DFT results

r2SCAN+rVV10 with HSE06 band edges run on CaS(100) on InGaN2(100) [wurtzite (11-20)] finished: valence band offset ΔE_v (positive if lower in the substrate) = -0.763 eV, conduction band offset ΔE_c (positive if lower in the substrate) = 1.04 eV
r2SCAN+rVV10 with HSE06 band edges run on Fm-3m KBr(100) on Pc Ag2ZnSiS4(010), fit 2 finished: valence band offset ΔE_v (positive if lower in the substrate) = -0.819 eV, conduction band offset ΔE_c (positive if lower in the substrate) = 1.72 eV
r2SCAN+rVV10 with HSE06 band edges run on LiBr(100) on orthorhombic BaTiO3(100) finished: valence band offset ΔE_v (positive if lower in the substrate) = 1.70 eV, conduction band offset ΔE_c (positive if lower in the substrate) = 4.31 eV
r2SCAN+rVV10 with HSE06 band edges run on P2/c ScTaO4(010) on C2/m ZnV2O6(001) finished: valence band offset ΔE_v (positive if lower in the substrate) = -0.237 eV, conduction band offset ΔE_c (positive if lower in the substrate) = 1.97 eV
r2SCAN+rVV10 with HSE06 band edges run on LiI(100) on BaZrN2(001) finished: valence band offset ΔE_v (positive if lower in the substrate) = 0.204 eV, conduction band offset ΔE_c (positive if lower in the substrate) = 3.18 eV
r2SCAN+rVV10 with HSE06 band edges run on CaI2(0001) on BaMg2P2(0001), coincidence cell 2 finished: valence band offset ΔE_v (positive if lower in the substrate) = -2.69 eV, conduction band offset ΔE_c (positive if lower in the substrate) = -0.164 eV
r2SCAN+rVV10 with HSE06 band edges run on TiO2(101) (I41/amd) on GdTaO4(001), coincidence cell 3 (remark: 4f levels left out) finished: valence band offset ΔE_v (positive if lower in the substrate) = 0.248 eV, conduction band offset ΔE_c (positive if lower in the substrate) = -1.76 eV
r2SCAN+rVV10 with HSE06 band edges run on Ta2O5(100) on Te2SO7(110) finished: valence band offset ΔE_v (positive if lower in the substrate) = -0.802 eV, conduction band offset ΔE_c (positive if lower in the substrate) = -0.941 eV